First-principles data

When a (100)-oriented InGa4Sb5 surface (space group I-4) (film thickness 14.7 Å) is calculated with HSE, the calculated direct band gap is 1.230 eV. When a (100)-oriented Ga4AlN3P2 surface (space group C2) (film thickness 11.5 Å) is calculated with vdW-DF3-opt2, the calculated direct band gap is 0.495 eV. When a (010)-oriented Ga2AlAsSe3 surface (space group Cm) (film thickness 9.7 Å) is calculated with HSE (remark: doubtful: the cell's symmetry or starting geometry may have kept it from a lower structure), the calculated direct band gap is 1.957 eV. When a (100)-oriented CsCNSe surface (space group Pnma) (film thickness 8.1 Å) is calculated with r²SCAN, the calculated direct band gap is 4.479 eV.